First-principles data

According to r2SCAN+rVV10, Au3La3As2PH3 [R3] has an energy of mixing from LaAuAsH and LaAuPH in the P3m1 structure of -2.990 meV/atom.